TiV2MoO10 (space group P21) (element: Li) was studied in r2SCAN+U, where its interstitial lithium storage capacity equals 65 mAh/g.
Within r2SCAN meta-GGA, Hf5 N6 Ti1 (space group C2/m, No. 12) is found to have a V/N of 11.3 Å³ per atom.
Within r2SCAN+rVV10, against HSE06's band edges, interstitial H in Sn2TeI2 (space group P21/m) is found to have an energy separation between the deepest defect level and the nearest band edge of 0.55 eV, an EC − ED of 0.94 eV, an EA − EV of 0.55 eV and a ΔE_form(H_i, q = +1) at the VBM of 1.13 eV.
F8 H2 K4 Zn3 (space group I4/mmm, No. 139) was studied in r2SCAN meta-GGA, where its shear modulus of elasticity equals 24 GPa and its Young's modulus equals 62 GPa.
Mg7 Mn8 O21 Sc4 (space group C2/m, No. 12) was studied in HSE06 hybrid DFT, where its formation energy equals -2.62 eV atom⁻¹.
Within r2SCAN meta-GGA, In6 N4 Ni13 Pd5 (space group P4/mmm, No. 123) is found to have a net magnetic moment μ of 0.00 μB per atom.
Within r2SCAN+rVV10, Gd1 O4 Rb2 Sc1 (space group Pbcn, No. 60) is found to have a net magnetic moment μ of 0.00 μB per atom.
Within r2SCAN meta-GGA, ReRh (space group Pbcm) is found to have a density ρ of 17.06 g/cc, a ΔE vs. competing phases of 40 meV per atom, a cohesive energy of 6.57 eV atom⁻¹ and a density of states at the Fermi level of 0.66 per eV per atom.
A (0001)-oriented surface of C3 Li1 O2 Ta2 Zr2 (space group R-3m, No. 166) was studied in r2SCAN meta-GGA, where its surface energy γ equals 0.79 J m⁻².
Within r2SCAN meta-GGA, a (100)-oriented surface of Cr2 Ge1 O6 (space group Cmmm, No. 65) is found to have a workfunction of 6.72 eV.
Gd2 Ir1 Te1 (space group P21/m, No. 11) was studied in a learned potential, on a structure that the potential relaxed and DFT didn't, where its volume of the MLFF-optimized structure without DFT optimization equals 25.41 Å³ per atom, its ΔEf with both energy and relaxation from an ML potential instead of DFT equals -1.190 eV atom⁻¹ and its machine-learned force field energy above the hull of competing phases (MLFF-optimised geometry, not optimised by DFT) equals 5 meV per atom.
Be7 Si1 Te32 Zn24 (space group P-43m, No. 215) (temperature: 300) was studied in PET-OMAD, anharmonic (SCPH), on a structure that the potential relaxed and DFT didn't, where its MLIP-based SCPH lowest static phonon frequency of the superlattice at 300 K equals 30 cm^-1, its lowest static phonon frequency among unit-cell-doubling modes at 300 K from SCPH using a machine-learning interatomic potential equals 30 cm^-1, its degree of anharmonicity at 300 K with zero-point vibrations included (SCPH, ML potential) equals 0.25, its vibrational free energy at 300 K from SCPH with a machine-learned potential equals -35.3 meV per atom, its dynamical stabilization temperature (SCPH, machine-learned potential) equals 0.0 K and its degree of anharmonicity σ at 300 K from SCPH with a machine-learning interatomic potential, neglecting zero-point vibrations equals 0.24.